| Crystal | Space group | Theory | Opposite-spin valence band edge below the VBM [eV] | Width of the fully spin-polarized energy window above the CBM [eV] |
|---|---|---|---|---|
| AgMn(PO4)2 | P-1 | r2SCAN+U | 0.16 | 2.82 |
| ScCoCsCl6 | C2 | r2SCAN+U+rVV10 | 0.07 | 0.62 |
| C12H14CoN4O4S2 | P-1 | r2SCAN+rVV10 | 0.58 | 0.23 |
| C28H28CoN2O6 | P-1 | r2SCAN+rVV10 | 0.35 | 0.02 |
| Na3UI2Br6 | C2/m | r2SCAN+U | 0.00 | 0.72 |
| Pd3LiFr2F12 | R-3m | r2SCAN | 0.07 | 0.03 |
| NbFeBa4O8 | P2_1/c | r2SCAN+U | 0.01 | 0.07 |
| Mo3Ca2O8 | P-1 | r2SCAN+U | 0.19 | 0.05 |
| Cs2NbIBr5 | I4mm | r2SCAN+rVV10 | 1.35 | 0.45 |
| TlVS2O8 | R-3 | r2SCAN+U | 1.12 | 1.30 |
| CrInScF6 | C2 | r2SCAN+U | 1.51 | 0.49 |
| Cr12Ga2Zn3Se24 | I-4m2 | r2SCAN | 0.16 | 0.43 |